Computed values

DFT (r2SCAN) run on K2NiF4-type C2S(001) slab, O termination above Ca finished: direction-averaged surface stress (tensile positive) = 1.8 N/m
r²SCAN+rVV10 run on SnTe2S6(100) slab (space group C2/m, #12), Te termination above 2 S finished: direction-averaged surface stress (tensile positive) = 0.2 N/m
DFT (r2SCAN) run on Ti4GeSi7(001) slab (space group P-1, #2), 2 Ti termination above 2 Si and GeSi finished: direction-averaged surface stress (tensile positive) = 1.3 N/m
DFT (r2SCAN) run on Zr2Fe3Si(10-10) slab (space group P6_3/mmc, #194), Zr2Fe termination above 2 Fe finished: direction-averaged surface stress (tensile positive) = 2.7 N/m
DFT (r2SCAN) run on MoSi2-type Au2Al(110) slab (space group I4/mmm, #139), Au2Al termination above Au2Al finished: direction-averaged surface stress (tensile positive) = 3.9 N/m
DFT (r2SCAN) run on K3Cu2F7(101) slab (space group I4/mmm, #139), a half layer of K termination above F, K and F finished: direction-averaged surface stress (tensile positive) = 0.5 N/m
r²SCAN+rVV10 run on La4GeBiTe2(001) slab (space group P2/m, #10), a half layer of BiTe termination above 2 La finished: direction-averaged surface stress (tensile positive) = 0.2 N/m
DFT (r2SCAN) run on Ti5C4N(001) slab (space group Immm, #71), a half layer of TiN termination above TiC finished: direction-averaged surface stress (tensile positive) = 0.6 N/m